Within optB88-vdW//rev-vdW-DF2, β-MoB2 [R-3m] (remark: not checked against measurements) is found to have an energy of formation of -0.41 eV per atom. Measurements on MoB2 (phase not stated) find a formation enthalpy of -23 kcal/mol (298 K).

Within harmonic transition-state theory on r2SCAN+rVV10//rev-vdW-DF2, CH₃CH₂CH₃* → CH₃CH₂CH₂* + H* on Mo(110) (remark: the same calculation in rev-vdW-DF2 missed its lab check on barriers) is found to have a log10 of the forward rate constant in s⁻¹ (200 °C) of 5.9, a log10 of the forward rate constant in s⁻¹ (300 °C) of 6.9, a log10 of the forward rate constant in s⁻¹ (400 °C) of 7.6, a log10 of the backward rate constant in s⁻¹ (300 °C, per site at unit coverages) of -0.7 and a log10 of the reaction probability per collision from the gas (300 °C) of -4.4.

Within r2SCAN+rVV10, O₃ on bare C-type (bixbyite) In₂O₃(111) (adsorbed without dissociation, 0.56/nm²) (remark: the program warned about an electronic state; at best metastable, as a reacted form is lower in r2SCAN+rVV10) is found to have a shortest bond from adsorbate O to surface In of 2.32 Å and a largest change in O-O bond length on adsorption of 0.136 Å.

Randomly placed Al vacancies in Ru₂Al₃ [I4/mmm] (concentration 20% on the aluminum sublattice, 12.0 per 100 sites overall) was studied in LDA on PBEsol geometries (remark: the lattice partly rebuilt itself on relaxing; a cell changed shape, which a film might not allow; not fully relaxed), where its density of states at the Fermi level equals 0.55 states/(eV atom).

further F atom added to Ir(111) with an existing F coverage of 11.6 atoms nm⁻² (1.03 nm² of surface per periodic cell) was studied in rev-vdW-DF2, where its shortest bond from adsorbate F to surface Ir equals 1.91 Å.

The reaction Ru(chd)(CO)3 → Ru(chd)(CO)2* + CO (Ru(chd)(CO)3 = tricarbonyl(1,3-cyclohexadiene)ruthenium) at a full inhibitor layer of acetic acid (bound by AcOH + OH* → C2H3O2* + H2O; 3.4 per nm²) on amorphous SiO2 with 4.1 OH per nm² (1.45 nm² cell, gas at 10 Pa) was studied in transition-state theory on HSE06-D3(BJ)//r2SCAN+rVV10 (remark: not checked against measurements; one patch of a glass that a learned potential made; the slab has a lower form; with estimated vibrations), where its log10 of the net rate per site in s⁻¹, ignoring competing reactions (150 °C) equals -11.8, its log10 of the net rate per site in s⁻¹, ignoring competing reactions (250 °C) equals -9.6 and its log10 of the net rate per site in s⁻¹, ignoring competing reactions (350 °C) equals -8.1.

Within optB88-vdW//rev-vdW-DF2, the reaction C2H2* → CHC* + H* on Al-terminated Al3Ta(110) (remark: the same calculation in rev-vdW-DF2 missed its lab check) is found to have an activation barrier from the adsorbed reactant of 1.28 eV and an energy of the transition state relative to the gas-phase reactant of -0.47 eV.

the surface reaction Al(CH₃)₃F_ads → Al(CH₃)₂F_ads + CH₃_ads over Ru(0001) was studied in harmonic transition-state theory on r2SCAN+rVV10//rev-vdW-DF2 (remark: the same calculation in rev-vdW-DF2 missed its lab check on barriers; a bond is so stretched that an adsorbate may be little more than its pieces; a pose with a barely broken bond is lower; a reactant or product has no intact minimum), where its log10 of the forward rate constant in s⁻¹ (200 °C) equals 12.0, its log10 of the forward rate constant in s⁻¹ (300 °C) equals 12.0 and its log10 of the forward rate constant in s⁻¹ (400 °C) equals 12.0.

Within r2SCAN-D4//ωB97X-D3(BJ), dissociative electron attachment to gas-phase CdO yielding O⁻ and Cd (remark: not checked against measurements; the neutral has a lower form) is found to have a thermochemical threshold energy at 0 K of -0.40 eV.

the gas-phase dissociative electron attachment e⁻ + HfCl(OMe) → Hf(OMe) + Cl⁻ was studied in PBE0-D3(BJ)//ωB97X-D3(BJ) (remark: not checked against measurements; the spin-orbit correction may lower a closed shell slightly too much), where its thermochemical threshold energy at 0 K equals 1.60 eV.

Within rev-vdW-DF2 with spin-orbit coupling, a 4-layer WSe₂ slab with stacking order AbA BcB CaC AbA (site letters run upward, cations lowercase and anions uppercase, doped between two symmetric gate electrodes, Fermi statistics at 300 K, nuclei fixed) (remark: not checked against measurements) is found to have a share of the carriers on layer 1 from the bottom with 0.3×10¹³ electrons per cm² of 0.31, a share of the carriers on layer 2 from the bottom with 0.3×10¹³ electrons per cm² of 0.40, a share of the carriers on layer 3 from the bottom with 0.3×10¹³ electrons per cm² of 0.23, a share of the carriers on layer 4 from the bottom with 0.3×10¹³ electrons per cm² of 0.06, a share of the carriers on layer 1 from the bottom with 1×10¹³ electrons per cm² of 0.31 and a share of the carriers on layer 2 from the bottom with 1×10¹³ electrons per cm² of 0.37.

Within transition-state theory with Eckart tunneling on PBE0-D3(BJ)//ωB97X-D3(BJ), the gas-phase reaction SiCl(CH3)3 + Si(OH)(NH2)3 → Si(CH3)3(OSi(NH2)3) + HCl (second reactant: a molecular model of a silanol on nitride; surface modeled: silicon nitride) (remark: not checked against measurements) is found to have a log10 of the rate constant in cm³ molecule⁻¹ s⁻¹ (100 °C, high-pressure limit) of -28.7, a log10 of the rate constant in cm³ molecule⁻¹ s⁻¹ (200 °C, high-pressure limit) of -26.0, a log10 of the rate constant in cm³ molecule⁻¹ s⁻¹ (300 °C, high-pressure limit) of -24.2 and a log10 of the rate constant in cm³ molecule⁻¹ s⁻¹ (400 °C, high-pressure limit) of -23.0.

cleavage of the SeO–Br bond in gas-phase SeOBr was studied in ωB97M-V//ωB97X-D3(BJ) (remark: not checked against measurements), where its bond dissociation energy at 0 K equals 1.70 eV.

the reaction Cu(dmap)2* → Cu(CH3N(CH3)CH2C(CH3)O)(dmap)* + H* on Al-terminated θ-CuAl2(001) precovered with 15.9 Al per nm² (1.83 nm² cell, dmap: 1-dimethylamino-2-propoxide) was studied in rev-vdW-DF2, where its C-H distance in the transition state (breaking bond) equals 2.17 Å, its magnitude of the transition state's imaginary frequency (rigid slab) equals 181 cm-1, its net Bader charge on the adsorbate in the transition state equals -2.40 e and its zero-point correction to the forward barrier equals -0.20 eV.

the gas-phase dissociative electron attachment e⁻ + V(NMe2)2 → V(NMe2) + NMe2⁻ was studied in r2SCAN-D4//ωB97X-D3(BJ) (remark: not checked against measurements), where its thermochemical threshold energy at 0 K equals 2.71 eV.

Within harmonic transition-state theory on optB88-vdW//rev-vdW-DF2, the surface reaction Al(C₂H₅)₃(ads) + TiCl₄(ads) → Al(C₂H₅)₃Cl(ads) + TiCl₃(ads) on Al-terminated Al₃Ti(110) (remark: the same calculation in rev-vdW-DF2 missed its lab check on barriers; only an estimate, as no saddle converged; a reactant or product has no intact minimum) is found to have a log10 of the backward rate constant in s⁻¹ (300 °C, per site at unit coverages) of 5.7.

Within harmonic transition-state theory on optB88-vdW//rev-vdW-DF2, acac ligand loss from Al(acac)I* to form AlI* + acac* on the Al/Co-terminated (110) surface of CoAl (acac: acetylacetonate) (remark: the same calculation in rev-vdW-DF2 missed its lab check on barriers; a pose with a barely broken bond is lower; the saddle has no imaginary mode on a rigid slab; DFT didn't follow the whole path) is found to have a log10 of the forward rate constant in s⁻¹ (200 °C) of 0.3, a log10 of the forward rate constant in s⁻¹ (300 °C) of 2.1 and a log10 of the forward rate constant in s⁻¹ (400 °C) of 3.4.

Within HSE06 on r2SCAN geometries, an O atom (bonded to 1 Ga and 3 Zn; 3.48 Å from the defect) at interstitial H (charge +1; as a hydroxyl; nearest metals Ga at 2.6 Å, In at 2.8 Å, Ga at 2.9 Å, Zn at 3.0 Å and Zn at 3.4 Å) in low-density a-InGaZnO₄ (ρ = 4.75 g/cm³) (remark: such values missed their lab check; a learned potential made the glass) is found to have a quadrupole coupling C_Q of ¹⁷O of -1.72 MHz.

Within HSE06 hybrid DFT, the (102)[010] symmetrical tilt grain boundary in TiO₂ with the rutile structure (remark: not checked against measurements; may depend on the cell's size) is found to have a grain boundary energy of 0.909 J/m².

Within RPBE, the fluorite CoSi₂(111)/CoSi₂(111) interface (Si termination on both sides) with 3.3 × 10¹⁴ O atoms/cm² (from bottom to top, no twist between close-packed directions, aligned leads) (remark: the same calculation in r2SCAN missed its lab check; an idealized interface; a lower structure may exist) is found to have a work of separation (at the weakest cut) of 2.07 J/m².

Within HSE06 on r2SCAN geometries, an In atom (bonded to 6 O; 3.36 Å from the defect) at interstitial H (charge -1; as H on metal; nearest metals In at 1.9 Å, In at 2.0 Å, Ga at 3.0 Å, In at 3.1 Å and In at 3.4 Å) in amorphous In-Ga-O with In:Ga = 3:1 (remark: such values missed their lab check, which had only other elements; a learned potential made the glass; usually not the lowest form at this charge; includes a lasting rearrangement of the glass) is found to have a quadrupole coupling C_Q of ¹¹⁵In of 61 MHz.

A Ga atom (bonded to 4 O; 3.48 Å from the defect) at an O vacancy (charge 0; the missing O was bonded to 3 In; nearest metals In at 1.7 Å, In at 1.9 Å, In at 2.6 Å, Ga at 3.4 Å and Ga at 3.5 Å) in amorphous In-Ga-O with In:Ga = 1:1 was studied in LAK on r2SCAN geometries (remark: such values missed their lab check; a learned potential made the glass), where its quadrupole coupling C_Q of ⁷¹Ga equals 25.1 MHz.

Within rev-vdW-DF2, the reaction Al(acac)* → Al* + acac* on Al/Sc-terminated Al3Sc(111) (acac: acetylacetonate) (remark: DFT didn't follow the whole path) is found to have a Al-C distance in the transition state (breaking bond) of 3.24 Å, a magnitude of the transition state's imaginary frequency (rigid slab) of 38 cm-1, a net Bader charge on the adsorbate in the transition state of -2.26 e and a zero-point correction to the forward barrier of -0.06 eV.

Within transition-state theory on r2SCAN+rVV10, tetrakis(dimethylamido)hafnium adsorbed on a full inhibitor layer of methanesulfonic acid (bound by MeSO3H + OH* → CH3SO3* + H2O; 4.2 per nm²), less one molecule per cell, on amorphous HfO₂ surface bearing 6.7 OH groups per nm² (lateral cell area 1.19 nm², under 10 Pa of gas) (remark: not checked against measurements; one patch of a glass that a learned potential made; the reference layer relaxed to a lower form; with estimated vibrations) is found to have a log10 of the equilibrium fractional coverage by the intact molecule, ignoring reactions (250 °C) of -7.4.